{"compound": "AlTi2N", "space_group": "R3m, no. 160", "system": "Nb-on-Ti substitution (NbTi) (site 2 of 2), 1 in every 14 substituted", "method": "PBEsol", "DOS near EF (about ±0.4 eV) [states/eV per atom]": 0.427}
{"compound": "Hf5Te4", "space_group": "I4/m", "system": "Ag substituting for Hf (13-fold site), 1 in 15", "method": "HSE06", "DOS near EF (about ±0.4 eV) [states/eV per atom]": 0.478}
{"compound": "LaScAl2", "space_group": "Fm-3m", "method": "HSE06", "DOS near EF (about ±0.4 eV) [states/eV per atom]": 0.345}
{"compound": "Nb2Ge", "space_group": "I4/mcm, no. 140", "method": "optB88-vdW", "DOS near EF (about ±0.4 eV) [states/eV per atom]": 0.730}
{"compound": "Co6HfZr2Si6", "space_group": "I4/mmm", "method": "AM05", "DOS near EF (about ±0.4 eV) [states/eV per atom]": 0.589}
{"compound": "SnYMg14", "space_group": "P-6m2, no. 187", "system": "neutral interstitial H atom (H_i), 32 atoms/cell", "method": "revTPSS", "DOS near EF (about ±0.4 eV) [states/eV per atom]": 0.484}
{"compound": "Ag5CuTi4", "space_group": "Amm2, no. 38", "method": "PBEsol", "DOS near EF (about ±0.4 eV) [states/eV per atom]": 0.961, "near-EF spin polarization [%]": 4.30, "highest spin moment of any atom [μ_B]": 0.508}
{"compound": "GaNiCr4S8", "space_group": "I-4m2, no. 119", "system": "neutral Ga on the Cr site (GaCr), 28 atoms/cell", "method": "r2SCAN+rVV10", "remark": "doubtful: the cells may be in different spin or electronic states, so their differences needn't come from the stated change", "DOS near EF (about ±0.4 eV) [states/eV per atom]": 0.159, "near-EF spin polarization [%]": -75.61}
{"compound": "Nb5Ba2O9", "space_group": "P4/mmm, no. 123", "system": "Cd-on-Nb substitution (CdNb) (5-fold site), 1 in every 10 substituted", "method": "HSE06", "DOS near EF (about ±0.4 eV) [states/eV per atom]": 0.145}
{"compound": "body-centered tetragonal indium", "system": "substitutional vanadium dopant, 1 in every 32 substituted", "method": "PBEsol", "DOS near EF (about ±0.4 eV) [states/eV per atom]": 0.483, "near-EF spin polarization [%]": 7.54, "total spin moment per cell [μ_B]": 2.767, "highest spin moment of any atom [μ_B]": 2.794}
{"compound": "BaEuCu2Ga4", "space_group": "Amm2", "method": "PBEsol", "DOS near EF (about ±0.4 eV) [states/eV per atom]": 1.139, "near-EF spin polarization [%]": 61.19, "shear modulus (VRH average) [GPa]": 26.18, "VRH-averaged elastic modulus E [GPa]": 68.09, "highest phonon frequency at q = 0 for the cell used in the calculation [1/cm]": 225.9, "highest spin moment of any atom [μ_B]": 6.815}
{"compound": "Zr4Ti4Cu3Ag", "space_group": "Cm", "method": "vdW-DF-C09", "DOS near EF (about ±0.4 eV) [states/eV per atom]": 0.829}